Simulation summary

Q: What does LAK give for TiCu$_{3}$AgAl (#38) (remark: doubtful: it includes the strain energy of another functional's geometry)?
A: The TiCu$_{4}$Al–TiAg$_{4}$Al mixing energy (Cmmm endmembers as reference) is 57.83 meV atom⁻¹.